Calculated properties

Crystal; Symmetry; Theory; Remark; Result
Al2O3 (01−12) (corundum structure) covered by CoAl (110); -; r²SCAN+rVV10; this method failed a lab check: a work of adhesion's change between two substrates; "work of separation 1.40 J/m²; work of adhesion (at most twice the metal's surface energy) 1.40 J/m²; contact angle 118 degrees"
Fm-3m Ir(100) on C2/m Ga2O3(100); -; r²SCAN+rVV10; -; "shortest distance across 2.29 Å; interface dipole 1.00 eV"
Y3Pa4C10; C2/m; r²SCAN; -; bulk modulus 153 GPa
trigonal MgBr2 (0001)/cubic GaAs (111)A interface, coincidence cell 2; -; r²SCAN+rVV10; -; "work of separation 0.254 J/m²; shortest distance across 3.30 Å; interface dipole -0.491 eV"